Computed values

Formula  System  Functional  Remark  E(+2/+1) − EV, with EV of amorphous In2O3 [eV]
V_O + SH complex near the a-HfO2/a-In2O3 interface  d_int = 0.6 Å (in a-In2O3, from interface #1)  HSE06  one site in one model; a metastable level; the glass itself may hold the carrier; the passivant doesn't stay bonded at the defect; this method missed its lab check  0.69